Calculated properties

At the ωB97X-D3(BJ) level, gaseous CrO2(NH2)2⁺ (doublet, cation of: diamidodioxochromium) shows a Hirshfeld charge q(Cr) of 0.83 e, a partial charge per O atom (Hirshfeld) of -0.21 e, a charge on each amido ligand (Hirshfeld) of 0.30 e, a Hirshfeld N_α − N_β for the Cr atom of -0.42, a Hirshfeld spin on each O of 0.04 and a Hirshfeld spin on each NH2 group of 0.67.
According to ωB97X-D3(BJ), gaseous CrI2⁺ (sextet, rearranged, cation of: chromium diiodide) has a Hirshfeld charge q(Cr) of 0.69 e, a partial charge per I atom (Hirshfeld) of 0.16 e, a Hirshfeld N_α − N_β for the Cr atom of 4.16 and a Hirshfeld spin on each I of 0.42.